Computed values

dissociation of an isolated OCH3 molecule into CH3 and O⁻ upon capture of a free electron, parent molecule: methoxy radical; B2GP-PLYP-D3(BJ)//ωB97X-D3(BJ) (remark: not checked against measurements); thermochemical onset at 0 K 2.36 eV
[Ba(C3H2O4)(H2O)6](aq), dodecahedral, singlet, ligand bound by 2 carboxyl O; ligand, in any protonation state: malonate; B3LYP-D4/C-PCM with 12 explicit outer waters; average Ba–O(carboxyl) bond length 2.793 Å; mean Ba–O(water) bond distance 2.865 Å; number of hydrogen bonds accepted from the solute by outer-shell water molecules 10; number of hydrogen bonds accepted from outer-sphere water molecules 11
adsorbate-free Si(001)-(2×1), reaction PH3(g) → PH2* + H* (dissociative adsorption) at the two atoms of one dimer (bare Ge and bare Ge), periodic surface cell, 2.36 nm²; RPBE//r2SCAN+rVV10 (remark: r2SCAN+rVV10 missed its lab check on barriers); transition state energy with respect to the isolated reactants 0.40 eV; barrier for the reverse reaction 1.33 eV
amorphous HfO2 with 6.7 F/nm², reaction HfH3* + F* + SiH4(g) → HfH4* + SiH3F(g) at a top Hf atom (originally bonded to 5 F and 1 O), 1.19 nm^2 surface supercell; rev-vdW-DF2//r2SCAN+rVV10 (remark: not checked against measurements; one patch of a glass that a learned potential made; the surface is metastable, as it has a lower form); reaction energy of the ligand's uptake 0.98 eV
*CH2CCH + *O → *CHCCH + *OH on W(110); harmonic transition-state theory on rev-vdW-DF2 (remark: this method missed its lab check on barriers); base-10 logarithm of the per-site forward rate constant in s⁻¹ at 200 °C and unit coverages -4.7; base-10 logarithm of the per-site forward rate constant in s⁻¹ at 300 °C and unit coverages -1.6; base-10 logarithm of the per-site forward rate constant in s⁻¹ at 400 °C and unit coverages 0.6; log10 k_b (s⁻¹ per site, unit coverages) at 300 °C 7.5
4H-SiC (P63mc), vacancy of Si next to a vacancy of Si, on the hexagonal site of Si and the hexagonal site of Si, net spin 6 μB at charge -2 and 5 μB at charge -3, in a metastable form at charge -2; HISS + one-dimensional multiphonon theory with HSE06 coupling (remark: the same atoms are lower as another defect; the spin is unsure; the pair isn't bound at some charges; from an extrapolated curve; other routes probably dominate; such values missed their lab check badly, and real capture can be far faster); direct MPE electron capture cross section at 300 K (initial charge -2) 3e-24 cm²
the gas-phase reaction Hf(MeCp)2(CH3)2 + cyclo[OSiH2OSiH2OSiH2] → Hf(OSiH2OSiH2OSiH2CH3)(MeCp)2(CH3), second reactant: a molecular model of a siloxane ring of three Si; surface modeled: silica; PW6B95-D3(BJ)//ωB97X-D3(BJ) (remark: not checked against measurements); activation enthalpy ΔH‡ at 298 K for the singlet pathway from isolated reactants 46.2 kJ/mol
zinc blende AlN with Sc on 66.7% of the cation sites, stress-free, one quasi-random Sc32Al16N48 cell; PBEsol; a lattice parameter 4.688 Å
cuprite (cuprous oxide), cobalt interstitial, under the most favourable growth conditions for the dopant, Δμ_Co = -1.34 eV relative to the elemental phase; r2SCAN with HSE06 band edges (remark: a lower state may be missing; not checked against measurements); E_form at the VBM (q = +1) 2.50 eV; formation energy (E_F = E_g/2) 3.52 eV
reaction of adsorbed cyclo[C(CHCH3)CHCH(O)CHCH] with adsorbed O to adsorbed cyclo[C(CCH3)CHCH(O)CHCH] and OH on Ru(10-11); harmonic transition-state theory on RPBE//rev-vdW-DF2 (remark: a lower path, on which other bonds change too, may exist); base-10 logarithm of the per-site forward rate constant in s⁻¹ at 200 °C and unit coverages -1.5; base-10 logarithm of the per-site forward rate constant in s⁻¹ at 300 °C and unit coverages 1.1; base-10 logarithm of the per-site forward rate constant in s⁻¹ at 400 °C and unit coverages 2.9; log10 k_b (s⁻¹ per site, unit coverages) at 300 °C 3.9
C40 NbSi2(0001) / 7 atomic planes of N-terminated rock-salt TiN(111) / C40 NbSi2(0001) junction, bottom/middle/top, surface cell ratio 3:7:3, ε_max = 3.3%, in-plane rotation of close-packed rows between adjacent crystals 17° (lower interface), 17° (upper interface); r2SCAN (remark: an idealized interface); interface distance d_int between TiN and the top NbSi2 1.67 Å; smallest nitrogen-silicon distance between the TiN and the upper NbSi2 1.83 Å; smallest nitrogen-niobium distance between the TiN and the upper NbSi2 2.07 Å; smallest titanium-silicon distance between the TiN and the upper NbSi2 2.96 Å; smallest titanium-niobium distance between the TiN and the upper NbSi2 2.81 Å
La2Ni2In intermetallic (P4/mbm, no. 127), cell and coordinates from the r²SCAN meta-GGA; HSE06; Sharvin conductance per unit area through the (001) plane 0.471 ×10¹⁵ S/m²; Sharvin conductance per unit area through the (100) plane 0.403 ×10¹⁵ S/m²; Sharvin conductance per unit area through the (110) plane 0.420 ×10¹⁵ S/m²; Sharvin conductance per unit area through the (101) plane 0.474 ×10¹⁵ S/m²; Sharvin conductance per unit area through the (111) plane 0.476 ×10¹⁵ S/m²
a-InGaZnO4 (low density, 5.24 g/cc), O atom (bonded to 1 Ga and 2 Zn; 2.84 Å from the defect) at an O vacancy holding one H (charge -1; as H on metal; the missing O was bonded to 2 Ga and 1 Zn; nearest metals Ga at 2.0 Å, Ga at 2.2 Å, In at 2.6 Å, Zn at 2.6 Å and Ga at 3.3 Å); r2SCAN (remark: such values missed their lab check; a learned potential made the glass; it may ionize in a larger cell; metals trap two of the electrons, and in HSE06 such forms are almost never as stable as charge +1); ¹⁷O quadrupolar coupling constant C_Q 4.91 MHz; electric field gradient asymmetry parameter 0.45
Ta(NtBu)(NEt2)3 adsorbed on fluorinated α-Al2O3(0001), with 15.3 bridging F per nm², non-dissociative adsorption, θ = 0.73 nm⁻²; r2SCAN+rVV10 (remark: not checked against measurements); electronic adsorption energy ΔE_ads, exothermic negative -0.86 eV
P in place of one Si atom in the top plane of the Mo/Si-terminated tetragonal MoSi2(110) surface; RPBE on rescaled rev-vdW-DF2 geometries (remark: the same calculation in rev-vdW-DF2 missed its lab check on pure metals); formation energy of substitutional P at the Si site relative to PH3(g) − 3/2 H2(g) and Si(s) 0.02 eV; E_segr from a like site at 4.5 Å depth to this site (negative if exothermic) -0.31 eV
reaction Al(Cp)* → Al* + (Cp)* on Al-terminated θ-CuAl2(001) precovered with 10.9 Al per nm², cell cross-section 1.46 nm^2; r2SCAN+rVV10//rev-vdW-DF2 (remark: the same calculation in rev-vdW-DF2 missed its lab check on clean surfaces' barriers); saddle-point energy with respect to the gaseous reactant -1.42 eV
reaction AlH(CH=CH2)(g) + e⁻ → AlH⁻(g) + C2H3(g); r2SCAN-D4//ωB97X-D3(BJ) (remark: not checked against measurements); thermochemical onset at 0 K 2.03 eV
(111) facet of MgO, hydroxylated to 13.1 bridging OH per nm², N atom (in C6H18HfN3; bonded to 2 C and Hf; accepting an H bond from O; one of 3 alike) of the adsorbed product of the step O-H* + Hf(NMe2)4 → O-Hf(NMe2)3* + HNMe2, areal coverage of 1.09 per square nanometer; r2SCAN+rVV10 (remark: the product may have lower forms); smallest bond length d(N–C) 1.44 Å; d_max(N–C) 1.45 Å; bond length d(N-Hf) 2.11 Å; H···acceptor distance of the hydrogen bond accepted from O 2.11 Å; perpendicular height above the outermost heavy atom of the adsorbate-free substrate 2.7 Å
hydroxylated monoclinic ZrO2(-111) surface (4.5 bridging OH/nm²), N atom (in C6H17N2OZr; bonded to 2 C and Zr, and to Zr of the surface) of the adsorbed product of the step O-Zr(NEtMe)3* + H2O → O-Zr(NEtMe)2(OH)* + HNEtMe (earlier: Zr(NEtMe)4 binds at O-H and loses NEtMe as HNEtMe), areal coverage of 0.75 per square nanometer; PBEsol ΔSCF on r2SCAN+rVV10 geometries (remark: its lab check passed, but had no case like this; the product may have lower forms); N 1s core-electron binding energy (CEBE) from the adsorbate-free substrate's vacuum level on a scale anchored to one measured line 402.88 eV
SiO2 on Si(001) (model 2), O atom (bonded to 2 Si at 1.61 to 1.72 Å with an angle of 146°; 3.3 Å from the defect's centre; 0.8 Å into the Si from the interface) at interstitial H (charge -1; 3.1 Å into the Si from the interface) in a stack; r2SCAN ΔSCF on HSE06 geometries (remark: atoms' shifts narrowly missed their lab check; one small model of the interface); ΔBE (O 1s, same atom, with defect minus without) -1.11 eV
bare Cu(111) slab, reaction [C2H3O2]* + AlMe2(OiPr) → Me* + [C2H3O2]AlMe(OiPr)* (AlMe2(OiPr) = isopropoxodimethylaluminium) at a full inhibitor layer of acetic acid (bound by AcOH → C2H3O2* + ½ H2; 6.7 per nm²), at a gas pressure of 10 Pa, in a 1.48 nm² simulation cell; transition-state theory on r2SCAN+rVV10 (remark: not checked against measurements; from a constrained structure, not a true saddle; with estimated vibrations); Arrhenius activation energy of the reaction from the adsorbed state at 250 °C 0.67 eV; log10 of the prefactor of the reaction from the adsorbed state in s⁻¹ at 250 °C 13.1; common logarithm of the forward reaction rate coefficient (per second, from the adsorbed state) at 250 °C 6.6; lg of the reactive collision probability at the surface at 250 °C -4.7
rhodium aluminide (Pm-3m, no. 221), suspended (110)-oriented film, 4 nm in thickness,, 19 monolayers; RPBE on rescaled r2SCAN geometries; g(E_F), electronic density of states per atom at the Fermi level 0.275 states/(eV atom)
Mg/Si co-doped zinc-blende AlN (12.5% Mg and 12.5% Si, as fractions of cation sites), fully relaxed, single Al36Mg6Si6N48 SQS; r2SCAN (remark: not checked against measurements); energy difference from the wurtzite phase, E − E_wurtzite 8.5 meV per formula unit
gas-phase dissociative ionization e⁻ + CH2=C=O → CH2C + O⁺ + 2 e⁻, parent molecule: ketene; CCSD(T)//ωB97X-D3(BJ); thermochemical onset at 0 K 20.69 eV